Relaxed structures from a DFT study of these cases:
- W on Ga's site with added F near the interface of amorphous HfO2 on amorphous InGaZnO4
- W on Ga's site near the interface of amorphous HfO2 on amorphous InGaZnO4

They can include metastable forms and reference structures, such as a clean host or a free molecule. Learned potentials proposed many of the starting structures, and made any amorphous part.

A periodic cell (FGa19Hf40In20O160WZn20, charge +2), relaxed in r2SCAN:
261
Lattice="11 0 0 0 11 0 0 0 26.3517" pbc="T T T"
O 7.9 1.023 0.056
O 6.075 8.389 0.075
In 1.745 9.315 0.215
O 4.405 5.692 0.445
O 5.214 0.075 0.47
Ga 0.887 4.341 0.712
O 3.453 8.263 0.672
In 9.558 2.146 0.876
O 10.396 5.591 0.87
Zn 5.253 2.007 0.981
O 0.228 7.958 1.121
O 7.635 9.745 1.53
O 7.208 5.427 1.646
Zn 7.005 7.5 1.556
In 4.868 9.55 1.813
In 9.714 9.56 1.836
O 0.773 10.281 1.844
In 1.907 1.035 1.891
Zn 7.283 0.575 2.049
O 0.783 2.838 1.979
O 1.854 5.362 1.993
O 3.683 2.148 2.184
Ga 9.015 5.492 2.205
In 3.64 6.601 2.18
O 8.799 7.432 2.298
O 6.617 2.399 2.389
Ga 0.663 6.769 2.476
O 9.278 0.828 2.603
O 9.237 3.646 2.618
Zn 6.165 4.214 2.748
O 5.38 7.719 2.758
O 3.234 10.435 2.827
Zn 2.955 3.772 2.856
O 2.007 7.807 3.151
O 5.868 10.832 3.39
O 4.541 4.866 3.457
Ga 1.652 9.605 3.547
O 10.473 5.915 3.636
Zn 4.271 0.938 3.681
Zn 8.14 2.455 3.815
In 0.115 3.836 3.768
O 10.335 9.265 3.913
O 1.248 0.597 4.068
In 10.203 0.359 4.525
O 7.689 5.923 4.536
In 9.116 7.58 4.484
O 2.011 3.952 4.565
In 5.813 7.083 4.69
Ga 6.845 10.319 4.824
O 3.707 6.775 4.968
O 7.271 8.587 5.012
O 10.193 2.581 5.132
O 6.86 3.165 5.139
O 8.179 0.621 5.173
O 3.762 1.716 5.374
O 2.072 9.408 5.436
In 3.672 4.74 5.514
Ga 7.286 4.757 5.904
In 2.041 0.616 6.036
Zn 5.443 2.136 6.042
Ga 3.008 7.975 6.111
O 5.998 0.06 6.327
O 5.65 5.536 6.32
O 10.967 10.731 6.434
O 9.905 7.505 6.456
Zn 0.398 8.78 6.628
O 4.729 8.462 6.758
Ga 10.645 2.988 6.861
Ga 7.752 0.991 6.987
O 0.109 4.71 7.233
O 8.322 4.883 7.44
O 1.819 7.376 7.376
O 3.283 4.354 7.536
Ga 9.806 6.013 7.471
Ga 4.903 10.132 7.462
O 1.01 1.888 7.564
O 6.463 2.198 7.728
O 9.186 2.157 7.723
Zn 5.543 6.929 7.665
O 3.184 10.761 7.691
Zn 1.746 5.527 7.968
O 8.445 10.59 7.967
In 10.395 0.345 8.352
O 0.635 9.496 8.731
O 7.071 7.3 8.766
In 7.814 3.385 8.94
Zn 2.027 2.293 9.101
O 5.725 10.376 9.106
Ga 4.194 4.481 9.185
O 4.446 6.412 9.168
O 10.322 6.475 9.229
In 7.655 9.179 9.153
Ga 2.332 10.073 9.175
Zn 5.5 1.417 9.326
O 3.948 2.635 9.609
Ga 10.963 8.156 9.829
O 6.07 4.419 9.911
O 2.338 5.309 9.98
O 3.649 8.973 10.037
O 2.185 0.498 10.256
O 10.111 0.84 10.298
O 7.077 1.898 10.38
Ga 3.102 6.993 10.421
O 9.35 8.821 10.38
In 6.288 6.447 10.533
O 8.937 3.885 10.681
Ga 9.599 5.607 10.713
O 1.345 2.804 10.877
O 1.448 7.856 10.909
O 6.479 8.979 11.141
O 4.839 0.564 11.238
W 4.869 9.79 11.191
In 8.406 0.732 11.439
Zn 0.631 0.624 11.467
O 8.155 6.413 11.508
In 3.264 2.028 11.602
Ga 1.628 4.47 11.584
Zn 6.779 3.377 11.739
O 4.518 6.808 11.722
O 10.974 5.284 11.879
O 3.411 4.097 12.147
In 8.741 8.31 12.411
In 9.821 3.301 12.631
O 1.022 10.114 12.717
O 8.928 10.298 12.732
Ga 1.201 8.302 12.838
O 4.13 9.421 12.773
Ga 4.386 5.407 12.924
O 10.82 1.572 13.04
O 7.89 2.152 12.969
O 6.117 4.613 13.084
O 10.528 7.581 13.295
F 6.331 10.769 13.254
O 2.724 1.303 13.428
O 2.139 6.749 13.394
O 1.059 3.965 13.614
O 7.211 7.739 13.643
Zn 7.617 5.889 13.777
Zn 10.401 10.727 13.856
O 9.308 4.789 13.964
Zn 5.835 8.899 14.058
Zn 2.716 10.465 14.088
Hf 0.267 5.821 14.157
Hf 1.286 2.202 14.562
Hf 7.09 1.117 14.717
O 4.299 5.647 14.756
O 1.804 8.827 14.85
O 5.342 2.315 15.138
O 8.624 10.998 15.296
Hf 3.059 7.294 15.355
O 0.435 0.335 15.466
Hf 5.61 4.289 15.466
O 4.771 8.402 15.518
O 10.609 2.794 15.641
O 7.276 5.29 15.685
O 8.05 2.513 15.819
O 1.668 5.822 15.783
O 10.214 6.047 15.912
O 5.866 10.893 15.893
O 2.599 2.712 16.014
O 3.029 10.881 16.036
Hf 9.138 4.317 16.15
Hf 9.685 1.176 16.479
Hf 4.379 1.225 16.631
Hf 1.219 9.803 16.761
O 7.54 7.886 16.929
Hf 5.99 9.172 17.114
O 2.412 7.909 17.223
O 10.788 8.265 17.159
O 5.325 4.367 17.376
Hf 0.615 6.436 17.447
O 10.954 4.276 17.579
O 10.278 10.634 17.731
Hf 1.833 3.388 17.759
O 8.342 4.665 17.952
O 5.841 1.549 18.067
Hf 6.792 6.144 18.144
O 5.155 7.546 18.075
Hf 9.01 8.722 18.144
O 9.266 1.975 18.295
O 7.515 10.126 18.334
O 3.466 2.255 18.379
O 2.076 10.306 18.436
O 2.16 5.238 18.601
O 4.838 10.124 18.566
O 0.959 1.989 18.826
Hf 3.491 8.543 19.065
Hf 5.262 3.268 19.201
Hf 9.853 3.755 19.264
O 10.586 6.122 19.295
O 8.149 7.192 19.259
Hf 9.859 0.449 19.645
Hf 6.303 0.324 19.749
O 5.867 5.318 19.716
O 1.632 7.808 19.741
Hf 2.586 0.819 19.797
O 10.007 9.15 19.906
O 6.858 2.519 20.217
Hf 1.381 5.822 20.417
O 4.585 1.297 20.454
O 8.647 4.733 20.504
O 8.177 0.094 20.718
O 0.582 0.216 20.722
O 0.437 4.07 20.707
O 4.244 7.625 20.703
O 2.985 9.938 20.67
O 9.729 2.213 20.761
O 4.163 3.859 20.799
Hf 9.259 6.602 20.939
Hf 0.781 9.148 21.101
O 2.3 2.045 21.436
O 6.02 9.96 21.457
Hf 4.687 5.74 21.589
Hf 7.572 3.572 21.782
O 0.139 7.039 21.762
Hf 0.403 2.288 21.894
O 7.967 7.821 21.862
O 2.552 5.938 22.015
Hf 4.156 2.359 22.349
O 6.526 5.231 22.28
Hf 4.204 9.23 22.287
Hf 7.934 9.783 22.33
O 2.097 8.685 22.633
O 10.12 9.565 22.55
O 8.946 5.577 22.849
O 4.036 0.232 22.86
O 6.196 2.442 22.905
O 5.117 7.402 23.111
O 4.178 4.308 23.218
O 8.764 2.878 23.268
O 0.621 0.84 23.463
O 0.447 3.433 23.538
Hf 1.546 6.962 23.48
Hf 7.259 6.739 23.567
O 8.536 0.134 23.956
O 7.301 8.786 24.076
O 3.302 2.14 24.326
Hf 9.717 4.41 24.366
Hf 10.407 10.435 24.367
O 3.976 9.266 24.524
O 6.14 0.304 24.567
Hf 7.349 1.971 24.574
O 0.094 6.025 24.599
O 2.955 6.334 24.726
Hf 4.146 0.244 24.877
O 5.905 5.835 24.88
O 0.615 8.629 24.884
Hf 1.23 2.061 25.012
Hf 4.021 4.332 25.184
O 8.499 6.351 25.25
Hf 4.589 7.406 25.315
O 8.27 3.58 25.628
O 5.599 3.067 25.745
Hf 7.277 10.008 25.771
O 10.816 0.793 25.927
O 10.767 3.326 25.925
Hf 10.163 7.28 25.865
O 9.312 9.261 25.898
O 2.279 3.69 26.023
O 2.399 0.386 26.114
Zn 6.875 4.811 26.203

A periodic cell (FGa19Hf40In20O160WZn20, charge +2), relaxed in HSE06:
261
Lattice="11 0 0 0 11 0 0 0 26.3517" pbc="T T T"
O 7.898 1.056 0.056
O 6.04 8.422 0.104
In 1.706 9.342 0.221
O 4.35 5.722 0.437
O 5.195 0.095 0.495
Ga 0.847 4.332 0.722
O 3.407 8.292 0.668
In 9.563 2.111 0.889
O 10.391 5.615 0.866
Zn 5.213 2.029 0.999
O 0.18 7.976 1.135
O 7.654 9.768 1.52
O 7.172 5.408 1.65
Zn 6.946 7.463 1.557
In 4.842 9.552 1.805
In 1.888 1.03 1.9
In 9.69 9.518 1.854
O 0.742 10.284 1.868
Zn 7.247 0.578 2.047
O 0.758 2.822 1.984
O 1.817 5.35 2.012
O 3.64 2.148 2.217
Ga 8.989 5.492 2.169
In 3.591 6.611 2.151
O 8.741 7.414 2.313
O 6.576 2.398 2.398
Ga 0.621 6.764 2.472
O 9.234 3.664 2.589
O 9.23 0.887 2.661
Zn 6.159 4.211 2.822
O 5.313 7.716 2.767
O 3.216 10.429 2.826
Zn 2.942 3.787 2.883
O 1.979 7.793 3.139
O 5.856 10.81 3.406
O 4.514 4.884 3.494
Ga 1.658 9.595 3.541
O 10.437 5.909 3.631
Zn 4.255 0.926 3.687
Zn 8.155 2.449 3.775
In 0.092 3.842 3.756
O 10.235 9.255 3.924
O 1.224 0.555 4.091
In 10.183 0.335 4.539
In 9.039 7.556 4.487
O 1.978 3.933 4.591
O 7.599 5.917 4.561
In 5.736 7.037 4.684
Ga 6.822 10.287 4.843
O 3.656 6.733 5.046
O 7.193 8.543 5.021
O 10.203 2.579 5.124
O 6.858 3.166 5.082
O 8.182 0.545 5.23
O 3.765 1.665 5.41
O 2.02 9.365 5.43
In 3.611 4.711 5.562
Ga 7.238 4.734 5.919
In 2.016 0.579 6.041
Zn 5.491 2.086 6.002
Ga 2.964 7.965 6.15
O 5.989 0.035 6.345
O 5.584 5.459 6.372
O 9.894 7.464 6.427
O 10.934 10.717 6.467
Zn 0.347 8.769 6.612
Ga 10.681 2.972 6.844
O 4.682 8.456 6.768
Ga 7.792 0.952 7.019
O 0.12 4.687 7.288
O 8.335 4.867 7.409
O 1.787 7.385 7.426
Ga 4.829 10.143 7.433
Ga 9.816 5.997 7.473
O 1.048 1.877 7.552
O 3.204 4.227 7.614
O 9.25 2.128 7.724
O 6.54 2.214 7.678
Zn 5.506 6.935 7.674
O 3.093 10.707 7.687
Zn 1.732 5.556 8.077
O 8.426 10.625 8.126
In 10.425 0.349 8.39
Zn 2.247 2.628 8.814
O 7.029 7.315 8.771
O 0.636 9.533 8.816
In 7.898 3.376 8.912
O 5.608 10.421 9.075
Ga 4.366 4.413 9.153
O 4.454 6.269 9.153
O 10.32 6.485 9.234
In 7.554 9.19 9.225
Ga 2.393 9.875 9.186
Zn 5.648 1.384 9.299
O 4.099 2.58 9.536
O 6.184 4.393 9.911
Ga 10.932 8.171 9.868
O 3.703 8.715 9.897
O 2.292 5.255 10.026
O 7.25 1.844 10.3
O 10.3 0.812 10.353
Ga 3.122 6.92 10.441
O 9.299 8.816 10.388
In 6.314 6.455 10.548
O 2.937 10.963 10.567
O 1.586 2.551 10.742
O 8.995 3.848 10.655
Ga 9.662 5.563 10.715
O 1.431 7.831 10.914
O 6.284 8.999 11.049
W 4.694 9.911 11.095
O 5.17 0.619 11.416
In 8.528 0.676 11.396
Zn 0.825 0.688 11.535
In 3.502 1.936 11.54
O 8.207 6.369 11.483
Ga 1.683 4.258 11.566
Zn 6.848 3.303 11.695
O 4.542 6.684 11.713
O 0.023 5.095 11.852
O 3.509 3.98 12.071
In 8.775 8.28 12.422
In 9.786 3.259 12.628
O 4.109 9.42 12.699
O 1.014 10.111 12.709
O 8.965 10.268 12.727
Ga 1.215 8.298 12.815
O 7.944 2.08 12.926
Ga 4.45 5.289 12.892
O 10.886 1.626 13.099
O 6.173 4.529 13.057
O 10.566 7.498 13.221
O 2.787 1.245 13.339
O 2.155 6.766 13.415
F 6.445 10.663 13.45
O 1.245 3.943 13.574
O 7.22 7.655 13.559
Zn 7.67 5.811 13.713
Zn 10.43 10.74 13.867
O 9.414 4.736 13.976
Zn 5.824 8.803 13.952
Hf 0.356 5.768 14.122
Zn 2.799 10.432 14.089
Hf 1.448 2.182 14.524
O 4.329 5.629 14.703
Hf 7.213 1.071 14.759
O 1.842 8.825 14.849
O 5.521 2.334 15.181
O 8.792 0.007 15.322
Hf 3.091 7.277 15.339
O 0.548 0.329 15.453
Hf 5.638 4.308 15.481
O 4.805 8.4 15.485
O 7.339 5.23 15.605
O 8.344 2.504 15.736
O 1.72 5.78 15.798
O 2.813 2.715 15.932
O 0.008 2.836 15.876
O 10.283 6.063 15.862
O 3.116 10.885 16.021
O 5.965 10.943 15.977
Hf 9.19 4.36 16.178
Hf 9.868 1.211 16.501
Hf 4.425 1.265 16.627
Hf 1.271 9.787 16.744
O 7.543 7.883 16.95
Hf 6.009 9.187 17.108
O 2.43 7.909 17.208
O 10.805 8.283 17.154
O 5.389 4.437 17.395
Hf 0.626 6.454 17.435
Hf 1.732 3.371 17.574
O 10.877 4.378 17.649
O 10.32 10.642 17.743
O 8.31 4.701 17.938
O 5.829 1.595 18.1
O 5.151 7.569 18.078
Hf 9.021 8.727 18.15
Hf 6.762 6.174 18.216
O 9.275 1.981 18.286
O 3.431 2.321 18.337
O 7.54 10.13 18.349
O 2.129 10.317 18.412
O 2.097 5.183 18.567
O 4.879 10.127 18.586
O 0.957 1.996 18.723
Hf 3.498 8.575 19.072
Hf 5.209 3.3 19.209
Hf 9.8 3.761 19.283
O 10.58 6.212 19.313
O 8.136 7.23 19.294
Hf 9.825 0.446 19.64
O 1.649 7.816 19.737
Hf 6.277 0.343 19.752
Hf 2.557 0.87 19.758
O 5.819 5.356 19.763
O 10.004 9.183 19.909
O 6.813 2.568 20.239
O 4.546 1.331 20.437
Hf 1.355 5.815 20.381
O 8.607 4.763 20.505
O 8.144 0.112 20.726
O 0.573 0.241 20.685
O 9.727 2.204 20.744
O 0.369 4.095 20.723
O 4.236 7.668 20.721
O 2.961 9.974 20.667
O 4.141 3.884 20.822
Hf 9.251 6.626 20.951
Hf 0.789 9.168 21.081
O 2.267 2.076 21.418
O 6 9.992 21.473
Hf 4.648 5.773 21.613
Hf 7.516 3.625 21.798
O 0.133 7.068 21.759
Hf 0.375 2.299 21.895
O 7.965 7.844 21.89
O 2.52 5.956 21.992
Hf 4.121 2.382 22.349
O 6.483 5.273 22.312
Hf 4.182 9.264 22.287
Hf 7.911 9.805 22.334
O 10.102 9.598 22.548
O 2.079 8.709 22.631
O 8.907 5.583 22.847
O 4.022 0.267 22.871
O 6.165 2.477 22.926
O 5.084 7.434 23.125
O 8.745 2.89 23.235
O 4.137 4.326 23.229
O 0.592 0.858 23.465
Hf 1.524 6.98 23.453
O 0.417 3.437 23.55
Hf 7.234 6.769 23.582
O 8.511 0.151 23.962
O 7.263 8.815 24.086
O 3.258 2.155 24.332
Hf 9.688 4.423 24.35
Hf 10.387 10.444 24.361
O 3.959 9.302 24.525
O 6.119 0.334 24.596
Hf 7.347 1.983 24.558
O 0.073 6.042 24.578
O 2.933 6.362 24.713
Hf 4.128 0.271 24.886
O 5.883 5.886 24.904
O 0.603 8.652 24.893
Hf 1.198 2.078 25.012
Hf 3.967 4.363 25.186
O 8.493 6.391 25.242
Hf 4.557 7.441 25.309
O 8.212 3.619 25.563
O 5.531 3.11 25.776
Hf 10.154 7.297 25.846
Hf 7.268 10.029 25.777
O 10.808 0.793 25.931
O 10.712 3.328 25.939
O 9.297 9.269 25.88
O 2.229 3.709 26.021
O 2.381 0.395 26.137
Zn 6.802 4.786 26.21

A periodic cell (FGa19Hf40In20O160WZn20, charge +2), relaxed in HSE06:
261
Lattice="11 0 0 0 11 0 0 0 26.3517" pbc="T T T"
O 7.921 1.041 0.059
O 6.078 8.409 0.08
In 1.738 9.325 0.227
O 4.39 5.715 0.437
O 5.22 0.083 0.486
Ga 0.883 4.333 0.716
O 3.446 8.283 0.666
In 9.582 2.119 0.889
O 10.409 5.599 0.863
Zn 5.247 2.014 0.997
O 0.213 7.966 1.128
Zn 6.998 7.48 1.546
O 7.673 9.752 1.513
O 7.213 5.413 1.64
In 9.72 9.533 1.849
In 4.869 9.55 1.805
In 1.91 1.028 1.9
O 0.77 10.28 1.854
Zn 7.286 0.57 2.048
O 0.797 2.834 1.988
O 1.856 5.365 1.985
O 3.67 2.142 2.199
Ga 9.022 5.484 2.188
In 3.631 6.612 2.161
O 8.789 7.415 2.305
O 6.603 2.391 2.414
Ga 0.658 6.762 2.468
O 9.271 0.851 2.631
O 9.252 3.647 2.607
O 5.369 7.717 2.743
Zn 6.175 4.215 2.769
O 3.237 10.428 2.815
Zn 2.957 3.778 2.859
O 2.003 7.803 3.132
O 5.878 10.807 3.393
O 4.539 4.88 3.458
Ga 1.672 9.602 3.542
O 10.476 5.903 3.624
Zn 4.279 0.921 3.679
Zn 8.155 2.45 3.811
In 0.118 3.832 3.769
O 10.291 9.256 3.915
O 1.243 0.572 4.076
In 10.202 0.34 4.531
O 7.677 5.909 4.535
In 9.097 7.562 4.481
O 2.011 3.969 4.564
In 5.812 7.066 4.662
Ga 6.846 10.302 4.835
O 3.718 6.801 4.967
O 7.252 8.564 5.006
O 10.213 2.573 5.129
O 6.87 3.159 5.144
O 8.187 0.588 5.196
O 3.771 1.659 5.386
O 2.064 9.398 5.426
In 3.653 4.784 5.503
Ga 7.274 4.753 5.909
In 2.038 0.595 6.035
Zn 5.454 2.118 6.039
Ga 3.009 7.986 6.117
O 6.007 0.039 6.34
O 5.646 5.549 6.304
O 9.898 7.467 6.438
O 10.961 10.713 6.439
Zn 0.385 8.755 6.615
O 4.708 8.469 6.784
Ga 10.652 2.964 6.863
Ga 7.756 0.97 6.998
O 0.099 4.685 7.251
O 1.807 7.359 7.348
O 8.313 4.87 7.443
O 3.296 4.368 7.514
Ga 9.803 5.989 7.471
Ga 4.891 10.137 7.471
O 1.013 1.864 7.559
O 9.193 2.14 7.725
O 6.478 2.182 7.731
Zn 5.529 6.933 7.662
O 3.165 10.742 7.69
Zn 1.744 5.515 7.964
O 8.437 10.58 8
In 10.39 0.322 8.349
O 0.63 9.477 8.737
O 7.04 7.319 8.78
In 7.823 3.367 8.94
Zn 2.035 2.248 9.104
O 5.705 10.38 9.114
Ga 4.193 4.473 9.17
O 4.441 6.392 9.169
O 10.306 6.463 9.23
In 7.649 9.174 9.178
Ga 2.323 10.055 9.177
Zn 5.515 1.427 9.341
O 3.948 2.637 9.607
Ga 10.96 8.137 9.828
O 6.076 4.407 9.893
O 2.337 5.303 9.978
O 3.649 8.965 10.031
O 2.2 0.478 10.261
O 10.125 0.814 10.29
O 7.103 1.888 10.383
Ga 3.109 6.979 10.426
O 9.346 8.794 10.379
In 6.285 6.421 10.519
O 8.927 3.877 10.695
Ga 9.59 5.597 10.718
O 1.361 2.785 10.876
O 1.45 7.847 10.902
O 6.467 9.013 11.143
W 4.863 9.806 11.168
O 4.838 0.573 11.251
In 8.442 0.753 11.449
Zn 0.641 0.625 11.473
O 8.144 6.412 11.492
In 3.268 2.032 11.604
Ga 1.624 4.455 11.568
Zn 6.81 3.378 11.739
O 4.528 6.777 11.712
O 10.974 5.266 11.87
O 3.399 4.091 12.153
In 8.748 8.307 12.407
In 9.826 3.312 12.657
O 4.14 9.42 12.737
O 1.018 10.109 12.726
O 8.933 10.292 12.708
Ga 1.195 8.302 12.823
Ga 4.392 5.389 12.924
O 10.817 1.583 13.04
O 7.906 2.155 12.976
O 6.114 4.601 13.087
O 10.531 7.574 13.275
F 6.331 10.781 13.293
O 2.715 1.312 13.421
O 2.136 6.773 13.403
O 1.056 3.972 13.618
O 7.232 7.74 13.635
Zn 7.61 5.887 13.777
Zn 10.39 10.735 13.859
O 9.318 4.8 13.966
Zn 5.849 8.893 14.044
Zn 2.701 10.476 14.094
Hf 0.28 5.827 14.157
Hf 1.288 2.209 14.568
Hf 7.097 1.125 14.733
O 4.301 5.655 14.75
O 1.808 8.84 14.869
O 5.351 2.325 15.169
O 8.643 0.011 15.285
Hf 3.065 7.312 15.356
O 0.444 0.347 15.473
Hf 5.603 4.3 15.483
O 4.788 8.409 15.516
O 10.611 2.802 15.639
O 7.28 5.274 15.673
O 8.069 2.509 15.832
O 1.678 5.844 15.781
O 10.231 6.044 15.912
O 5.885 10.908 15.922
O 2.591 2.723 16.025
O 3.035 10.895 16.043
Hf 9.141 4.323 16.148
Hf 9.697 1.184 16.48
Hf 4.396 1.219 16.653
Hf 1.233 9.808 16.768
O 7.548 7.884 16.951
Hf 6 9.172 17.124
O 2.423 7.919 17.228
O 10.798 8.267 17.172
O 5.344 4.389 17.394
Hf 0.623 6.436 17.445
O 10.969 4.277 17.584
O 10.279 10.636 17.731
Hf 1.846 3.39 17.773
O 8.356 4.682 17.95
O 5.854 1.559 18.088
O 5.168 7.557 18.089
Hf 6.8 6.152 18.173
Hf 9.021 8.727 18.156
O 9.289 1.98 18.297
O 7.518 10.121 18.343
O 3.482 2.264 18.383
O 2.091 10.307 18.445
O 2.159 5.249 18.602
O 4.845 10.133 18.565
O 0.984 1.987 18.834
Hf 3.497 8.554 19.075
Hf 5.275 3.273 19.216
Hf 9.864 3.758 19.266
O 10.595 6.125 19.302
O 8.164 7.203 19.278
Hf 9.875 0.454 19.647
O 5.875 5.323 19.735
O 1.643 7.814 19.75
Hf 6.312 0.328 19.757
Hf 2.597 0.823 19.805
O 10.022 9.177 19.908
O 6.862 2.53 20.24
Hf 1.381 5.832 20.416
O 4.593 1.305 20.461
O 8.655 4.731 20.502
O 8.187 0.098 20.717
O 0.599 0.222 20.728
O 0.444 4.075 20.709
O 4.247 7.634 20.715
O 2.995 9.944 20.677
O 9.757 2.212 20.753
O 4.178 3.863 20.811
Hf 9.266 6.595 20.947
Hf 0.791 9.156 21.104
O 2.314 2.05 21.444
O 6.035 9.965 21.461
Hf 4.685 5.747 21.604
Hf 7.571 3.598 21.797
O 0.145 7.045 21.761
Hf 0.417 2.291 21.895
O 7.992 7.823 21.88
O 2.552 5.942 22.015
O 6.523 5.252 22.293
Hf 4.216 9.238 22.291
Hf 7.948 9.786 22.329
Hf 4.167 2.363 22.357
O 2.103 8.69 22.634
O 10.131 9.573 22.557
O 8.936 5.56 22.845
O 4.057 0.242 22.871
O 6.207 2.463 22.924
O 5.122 7.412 23.117
O 4.178 4.311 23.225
O 8.777 2.876 23.255
O 0.623 0.848 23.47
O 0.449 3.428 23.548
Hf 1.554 6.969 23.475
Hf 7.261 6.751 23.574
O 8.541 0.136 23.961
O 7.301 8.8 24.074
O 3.302 2.139 24.335
Hf 9.723 4.409 24.361
Hf 10.416 10.438 24.371
O 3.989 9.277 24.519
O 6.148 0.322 24.59
Hf 7.371 1.974 24.569
O 0.099 6.031 24.586
O 2.963 6.347 24.72
Hf 4.155 0.249 24.885
O 5.909 5.86 24.891
O 0.63 8.637 24.897
Hf 1.234 2.064 25.015
Hf 4.01 4.35 25.187
O 8.515 6.372 25.238
Hf 4.592 7.423 25.316
O 8.259 3.598 25.588
O 5.578 3.096 25.775
Hf 7.296 10.016 25.77
O 10.831 0.789 25.931
O 10.755 3.317 25.938
Hf 10.175 7.285 25.854
O 9.325 9.26 25.882
O 2.267 3.7 26.016
O 2.405 0.381 26.127
Zn 6.856 4.792 26.201
